DFT results

formula	space group	system	theory	result
LiSr2AuO4	P4/mmm	-1% biaxial strain in the (001) plane	HSEsol	calculated smallest valence-to-conduction band gap at the same k-point 3.015 eV
hexaiodobenzene (C6I6)	-	ε_biax = -2.25% in the (001) plane	rVV10	conduction-band effective mass 0.56 m_e
monoclinic Fe2Pt3Ni2	Cm	biaxially strained by -3% in the (010) plane, cell otherwise fixed	PBEsol	D(E) averaged from about 0.2 eV below to about 0.2 eV above E_F 1.013 states/eV per atom; spin polarization near E_F -38.16 %; maximum site-projected spin moment 2.803 Bohr magnetons; strain energy per atom 45.54 meV per atom; mean in-plane stress (negative in compression) -19.34 GPa
tetragonal Mg3BN3	P4/mmm	-	SOGGA11	compression modulus 116 GPa
hexagonal Ti2PSn	P63/mmc	-	LDA	volume 17.0 Å³/atom
Sr2RuFeO6	C2/m	-0.5% uniaxial strain along [100]	PBEsol	net magnetic moment μ 0.56 μB per atom
BaAl2Sn2O8	P-3	-	PBEsol	elastic stiffness constant C33 101.0 GPa; elastic stiffness constant C44 17.54 GPa; Poisson's ratio ν_H in the Hill approximation 0.368; longitudinal sound velocity v_l (polycrystalline) 5.018 km/s; aggregate shear-wave velocity V_S 2.292 km/s; θ_D from elastic constants 297.7 K
tetragonal CdSn2Te3	I4/mmm	-	PBEsol	D(E) averaged from about 0.2 eV below to about 0.2 eV above E_F 0.201 states/eV per atom